Crystal & Symmetry & Functional & Result \\
\hline
tetragonal Al1 Ga1 Ir2 Mn2 Ta2 & P-4m2 & r2SCAN meta-GGA & first-neighbor distance r(Ir–Al) 2.62 angstrom; first-neighbor distance r(Ta–Ir) 2.62 angstrom; first-neighbor distance r(Mn–Ga) 2.63 angstrom; first-neighbor distance r(Ta–Mn) 2.63 angstrom \\
cubic CsMnCl$_{3}$ (cesium manganese trichloride) & Pm-3m & r2SCAN+U+rVV10 & magnetic moment 0.00 μB/atom \\
monoclinic Br4 Co1 K2 & P2$_{1}$/m & r2SCAN+U+rVV10 & formation energy from the elements -1.43 eV per atom \\
tetragonal Bi2 Mg2 Sr1 & I4/mmm & r2SCAN+rVV10 & mean Sr Bader volume 23.3 Å^3; mean Mg Bader volume 7.9 Å^3; mean Bi Bader volume 57.0 Å^3 \\
La2Pt3AlGe4 & P-4m2 & r2SCAN meta-GGA & V$_{zz}$(La) 5.59 ×10²¹ V/m²; lanthanum electric field gradient (EFG) asymmetry parameter 0.33; La quadrupolar coupling constant C$_{Q}$ (absolute value) 27.9 MHz; maximum lanthanum nuclear quadrupole resonance (NQR) frequency 5.90 MHz; V$_{zz}$(Al) -2.00 ×10²¹ V/m²; aluminum electric field gradient (EFG) asymmetry parameter 0.00 \\
monoclinic Ba1 Br5 K1 Mn1 & C2/c & r2SCAN+U+rVV10 & magnetic moment at the Mn site 4.43 Bohr magnetons \\
tetragonal P1 Pt3 Sr1 & P4mm & r2SCAN meta-GGA & intensity reflection coefficient at 450 nm 53 %; intensity reflection coefficient at 550 nm 56 %; intensity reflection coefficient at 633 nm 56 %; intensity reflection coefficient at 650 nm 57 % \\
orthorhombic Ga9 Mg2 Sr3 & Immm & r2SCAN meta-GGA & g(E$_{F}$) 0.33 per eV per atom \\
Y8GaSn2 & C2/m & r2SCAN meta-GGA & g(E$_{F}$) 0.85 per eV per atom \\
tetragonal Ca1 Co1 F4 & I4$_{1}$/a & r2SCAN+U & first-neighbor distance r(Co–F) 1.97 angstrom; first-neighbor distance r(Ca–F) 2.32 angstrom \\
Ti3PdAl2C & Fd-3m & r2SCAN meta-GGA & real part ε$_{1}$ of the complex permittivity for 633 nm light -1.8; absorptive part ε$_{2}$ of the complex permittivity for 633 nm light 18 \\
orthorhombic C1 Si1 Ti3 & Cmcm & r2SCAN meta-GGA & bulk modulus B 174 GPa \\